Computed values

Q: What does HSE06 give for AsGa2InSb2 (#156) (-3.6% (0001) biaxial strain)?
A: The DOS within ~0.2 eV of EF is 0.039 states/eV per atom.

Task: estimate the HSEsol result for Rh2TiZn (#123).
Answer: DOS within ~0.2 eV of EF 0.158 states/eV per atom, average Fermi velocity 4.018 10⁵ m/s, Hill-averaged shear modulus GH 101.2 GPa, Hill-averaged Young's modulus 263.5 GPa, elastic stiffness c11 353.3 GPa and elastic stiffness c12 183.3 GPa

Q: What does r2SCAN+rVV10 give for Co4PtAl5 (P4/mmm)?
A: The DOS within ~0.2 eV of EF is 0.295 states/eV per atom.

Task: estimate the PBEsol result for SrMgAu2Sn2 (P-3m1).
Answer: DOS within ~0.2 eV of EF 0.339 states/eV per atom, Hill-averaged shear modulus GH 20.61 GPa, Hill-averaged Young's modulus 55.71 GPa, elastic stiffness c11 127.7 GPa, elastic stiffness c12 78.24 GPa and elastic stiffness c13 31.66 GPa

Task: estimate the LDA+SOC result for Mo3TaTi2 (#123).
Answer: DOS within ~0.2 eV of EF 1.503 states/eV per atom

Q: What does LDA give for Ca3GaO (#221) (-0.8% (001) biaxial strain)?
A: The DOS within ~0.2 eV of EF is 0.781 states/eV per atom.

Task: estimate the PBEsol result for NSc2 (#186).
Answer: DOS within ~0.2 eV of EF 0.815 states/eV per atom, Hill-averaged shear modulus GH 55.24 GPa, Hill-averaged Young's modulus 140.9 GPa, elastic stiffness c11 238.7 GPa, elastic stiffness c12 69.91 GPa and elastic stiffness c13 36.08 GPa

Q: What does HSE03 give for Cu4Ni (#87) (+2.4% (001) biaxial strain)?
A: The DOS within ~0.2 eV of EF is 0.316 states/eV per atom, the strain energy is 5.952 meV/atom and the avg. in-plane stress (+ = tension) is 2.914 GPa.

Task: estimate the MS0 result for Mg2YFe2 (I4/mmm).
Answer: DOS within ~0.2 eV of EF 0.595 states/eV per atom, spin polarization near EF -17.97 % and maximum local spin moment 2.252 μB

Q: What does LAK give for AsSc2Se (#166)?
A: The DOS within ~0.2 eV of EF is 0.428 states/eV per atom and the average Fermi velocity is 5.402 10⁵ m/s.

Task: estimate the r2SCAN result for CoNiPt2Si2 (#160) (+1.5% (0001) biaxial strain).
Answer: DOS within ~0.2 eV of EF 0.330 states/eV per atom, strain energy 5.021 meV/atom and avg. in-plane stress (+ = tension) 3.764 GPa

Q: What does BEEF-vdW give for Hf6NiSb2 (#189) (fixed Hf6NiGa2 cell)?
A: The DOS within ~0.2 eV of EF is 0.565 states/eV per atom.